First-principles data

AuIn₅Te₈ (C2)
functional: r2SCAN+rVV10
rms displacement at 298 K (Te, a): 0.132 Å
rms displacement at 298 K (Te, b): 0.133 Å
rms displacement at 298 K (Te, c): 0.130 Å

Sr₃SnTe₄ (P4/mmm)
functional: r2SCAN+rVV10
energy above hull: 24 meV/atom
cohesive energy: 3.99 eV/atom
density: 5.16 g/cm³
formation energy with spin-orbit coupling: -1.567 eV/atom